CaO$_{3}$Re (R-3c); BEEF-vdW; largest atomic moment 1.17 μB; magnetisation 0.00 T; lead of parallel spins over the best other order -306 meV per magnetic atom
CuNiMn6O12 (P1); r2SCAN; energy of formation -1.84 eV/atom
ClFO$_{2}$ (Cm); r2SCAN+rVV10; density 2.26 g/cm³; energy above competing phases 8 meV/atom; cohesive energy 2.28 eV/atom
CuLiSc$_{2}$Se$_{4}$ (R-3m); r2SCAN+rVV10; energy of formation -1.54 eV/atom
CsIrO$_{8}$P$_{2}$ (C2/m); r2SCAN; theoretical band gap 0.40 eV
CoHO$_{5}$PZn (P-1); r2SCAN+U; spin polarisation of a current along its best direction 0.0 %; largest altermagnetic splitting 0.00 eV; mean altermagnetic splitting 0.000 eV
La$_{3}$N$_{6}$V$_{2}$ (I4/mmm); PBE; net moment 0.00 μB/atom
Cl$_{4}$OOs (I4); PBE; net moment 0.00 μB/atom
Ca2OsH6 (Fm-3m); PBE; theoretical least direct gap 2.67 eV
Nb3Mo2Re3 (R32); r2SCAN; net moment 0.00 μB/atom
GeMoRu (F-43m); PBE; net moment 0.00 μB/atom
SbTe$_{2}$Tl (P-1); r2SCAN+rVV10; density 7.14 g/cm³; vs experiment: SbTe2Tl (R-3m): density = 7.34 g/cm³ (X-ray density)
AsKSr (P-62m); r2SCAN; net moment 0.00 μB/atom
Al$_{3}$Ni$_{2}$Y (P6/mmm); PBE; net moment 0.00 μB/atom
Ba$_{6}$H$_{2}$O$_{7}$ (P1); r2SCAN; volume 18.5 Å³/atom
Ba$_{2}$FeO$_{6}$W (Fm-3m); HSE06; theoretical least direct gap 1.99 eV; density 7.52 g/cm³
F$_{6}$KMoRb$_{2}$ (Fm-3m); r2SCAN+U (remark: the magnetic order is undecided); largest atomic moment 1.73 μB; magnetisation 0.19 T; lead of parallel spins over the best other order 0.0 meV per magnetic atom
La$_{3}$Pt$_{2}$ (P4/mbm); PBE; energy of formation -0.93 eV/atom
Au$_{2}$Mn$_{2}$Ti (I4/mmm); r2SCAN; energy of formation -0.34 eV/atom
AsCrCuO$_{5}$ (C2/c); r2SCAN+rVV10; density 4.89 g/cm³; cohesive energy 4.69 eV/atom
CuPd$_{2}$ (I4/mmm); r2SCAN; volume 13.8 Å³/atom
LuO$_{2}$Rb (R-3m); r2SCAN; energy of formation -2.95 eV/atom
kesterite Cu$_{2}$Se$_{4}$SnZn (I-4); r2SCAN; net moment 0.00 μB/atom
Ag$_{3}$Cl$_{10}$Li$_{3}$Mn$_{2}$ (C2/m); r2SCAN+U+rVV10; volume 20.7 Å³/atom
CrF$_{6}$Mn$_{2}$ (P4$_{2}$/mnm); a learned potential, harmonic, on a structure that the potential relaxed and DFT didn't; lowest optical phonon at Γ (negative if imaginary) by a learned potential -318 cm⁻¹; highest phonon at Γ without the LO shift by a learned potential 486 cm⁻¹; lowest phonon among the waves that double the cell (negative if imaginary) by a learned potential -317 cm⁻¹; most imaginary phonon (negative, or 0 if there is none) by a learned potential -318 cm⁻¹; top of the phonon spectrum by a learned potential 488 cm⁻¹
GaLaO$_{6}$Te (P312); HSE06; net moment 0.00 μB/atom
N$_{3}$WZr (Cmcm); r2SCAN; energy of formation -1.11 eV/atom
Fe2HfAl (Fm-3m); r2SCAN; volume 14.4 Å³/atom
AsK$_{2}$O$_{5}$V (Pm); r2SCAN; energy above competing phases 28 meV/atom
Rb3Mo7S14Cl3 (P1); r2SCAN+rVV10; energy of formation -1.23 eV/atom
orthorhombic perovskite KNbO$_{3}$; r2SCAN+rVV10; net moment 0.00 μB/atom
Al$_{3}$Cr$_{2}$LiO$_{8}$ (Imm2); r2SCAN+U; energy of formation -2.92 eV/atom